Calculated properties

| formula | system | method | remark | thermodynamic charge transition level ε(+1/0) referenced to the SnO valence band maximum [eV] | thermodynamic charge transition level ε(+1/-1) referenced to the SnO valence band maximum [eV] | thermodynamic charge transition level ε(0/-1) referenced to the SnO valence band maximum [eV] |
|---|---|---|---|---|---|---|
| interstitial H near the interface of amorphous Al2O3 on SnO(001) | 0.2 Å into the SnO from interface 1, bonded to 1 O at charge +1, bonded to 1 Sn at charge -1 | r²SCAN+rVV10 | one site in one model; one charge is only metastable; the same calculation in HSE06 missed its lab check | 1.39 | 0.43 | -0.54 |